At the PBEsol ΔSCF on r²SCAN+rVV10 geometries level, a surface Ru atom (bonded to 6 Al and 4 Ru, and to N of the adsorbate; 0.2 Å above the adsorbate-free surface's top heavy atom) beside intact adsorbed MeNH2 on bare RuAl(110) surface (θ = 1.00 nm⁻²) (remark: its lab check passed, but had no case like this) shows a core-level Ru 3d5/2 binding-energy shift (relative to the substrate's own line) of 0.23 eV.